Computed values

When TlPbF3 (space group P4/nmm, no. 129) is calculated with r2SCAN+rVV10, the magnetization M is 0.0 Bohr magnetons per atom.
When Ni2RuSe6 (space group Pca2_1, no. 29) is calculated with DFT-r2SCAN, the calculated energy band gap is 0.0 eV.
We ran r2SCAN+rVV10 on RbTi(CO3)2 (space group P-4n2, no. 118) and found that its maximum local magnetic moment is 0.65 μ_B, its spontaneous magnetization is 0.00 T and its energy gain of the FM state over the most stable alternative spin configuration is -17 meV per magnetic atom.
When rock-salt hafnium monocarbide (space group Fm-3m, no. 225) (spin-restricted) is calculated with DFT-r2SCAN, the formation energy per atom is -1.1 eV atom⁻¹. Experiment gives HfC (Fm-3m) a formation enthalpy of -54.2 kcal/mol (298 K).
We ran DFT-r2SCAN on Tl2HgF6 (space group F-43m, no. 216) and found that its V/N is 19 A^3/atom.
When Rb2Hg2MnS4 (space group C2/c) is calculated with DFT-r2SCAN, the maximum local magnetic moment is 4.04 μ_B, the spontaneous magnetization is 0.00 T and the energy gain of the FM state over the most stable alternative spin configuration is -214 meV per magnetic atom.
When jacobsite (Mn ferrite) (transition: Curie) is calculated with PBE+U linear response, Monte Carlo, the Curie temperature from linear response is 452 K. In experiments on it, the Curie temperature is 585 K (spinel, single crystal, rapidly cooled from melting point).
We ran r2SCAN+rVV10 on MnCoPt2 (space group I-4m2, no. 119) and found that its maximum local magnetic moment is 3.91 μ_B, its spontaneous magnetization is 0.47 T, its spin polarization ratio at the Fermi energy (absolute value) is 39 % and its energy gain of the FM state over the most stable alternative spin configuration is -139 meV per magnetic atom.